First-principles data

cubic Laves phase ZrMn₂
functional: PBEsol
mass per unit volume: 8.043 g cm⁻³
mean nearest-neighbour distance: 2.589 Å
cell parameter a: 6.925 Å
mean distance d_avg of the 6 nearest atoms from the Mn site: 2.448 Å

rock-salt LiCl, under biaxial strain of +2% in the (110) plane
functional: LDA
strain energy per atom: 3.214 meV per atom
average in-plane stress (tensile positive): 1.629 GPa

InScO₃ [P3m1, no. 156], under biaxial strain of +1.2% in the (112̄0) plane
functional: PBEsol
strain energy per atom: 1.916 meV per atom
average in-plane stress (tensile positive): 2.338 GPa

BaCa₂PbS [P4/mmm, no. 123]
functional: MACE-MPA-0 (machine-learned potential)
G_H: 15.32 GPa
aggregate Young's modulus Y (VRH): 38.48 GPa
elastic stiffness constant C11: 60.88 GPa
elastic stiffness constant C12: 15.58 GPa
elastic stiffness constant C13: 5.31 GPa
elastic stiffness constant C33: 62.54 GPa

Ga₄Al₄P₇As [P3m1, no. 156], uniaxial [0001] strain of +1%
functional: PBEsol
average transverse strain: -0.186 %

Ta₂N [I4₁/amd, no. 141]
functional: SevenNet-l3i5 (machine-learned potential)
formation energy: -0.85 eV atom⁻¹
observed: Ta2N (hexagonal): formation enthalpy -64.7 kcal/mol (298 K)

Ti6NiZn [Pm-3]
functional: PBEsol
mean atomic volume: 15.0 Å³/atom

CdZn₂O₃ [C2, no. 5]
functional: PBE
mean atomic volume: 13.8 Å³/atom